Formula & Space group & System & Method & Remark & Result \\
\hline
hexagonal LuAgSi & P-62m, #189 & sheared by +2.25% between the [1-100] and [11-20] axes & r²SCAN & - & calculated E$_{g}$ 0.00 eV \\
rhombohedral Hf$_{3}$Zr$_{3}$PtNi & R3, #146 & - & LDA & doubtful: it includes the strain energy of another functional's geometry & formation enthalpy -0.31 eV atom⁻¹ \\
tetragonal Ni$_{5}$GaP & P4/mmm, #123 & -2% biaxial strain parallel to (100) & GGA-PBEsol & - & electronic DOS in a window of about ±0.2 eV centered on the Fermi energy 0.186 states/eV per atom; strain energy E$_{s}$ 9.926 meV per atom; mean in-plane stress σ$_{∥}$ (positive = tensile) -7.104 GPa \\
AlN & F-43m & at 6 GPa & GGA-PBEsol & doubtful & hole effective mass (harmonic mean over directions) 0.654 m₀ \\
trigonal Ba$_{3}$CaRu$_{2}$Se$_{9}$ & P-3m1, #164 & - & SCAN & - & calculated E$_{g}$ 0.00 eV \\
trigonal Zn$_{3}$Hg$_{3}$Se$_{5}$Te & P3m1, #156 & - & Stillinger-Weber (force field) & - & bulk elastic modulus 59 GPa \\
rhombohedral YAlCO & R-3m, #166 & - & GGA-PBEsol & - & formation enthalpy -1.72 eV atom⁻¹ \\
cubic Mn$_{2}$RuSn & F-43m, #216 & ↑↓↑↓ spin order & r²SCAN & doubtful & energy relative to the solution from a ferromagnetic initial guess 10.76 meV per Mn atom \\